formula, symmetry, case, theory, remark, result
MgSc3Fe2, P4/mmm, "(101) surface, 11.9 Å film", HSE06 hybrid DFT, doubtful, electron work function 3.32 eV
ordered GaSb0.75As0.25, "Cm, No. 8", -, rev-vdW-DF2, doubtful: it includes the strain energy of another functional's geometry, ΔE_mix vs. P63mc GaAs and P63mc GaSb 21.78 meV atom⁻¹
LaTiGe3, P63/mmc, -, optB88-vdW, -, density of electronic states g(E) within roughly 0.4 eV on either side of the Fermi level 0.343 states/eV per atom
MnSrCs2Br6, "P-3m1, No. 164", "neutral Br-site vacancy, 30-atom cell, from the pure elements", DFT (PBEsol), -, ΔE_f 3.38 eV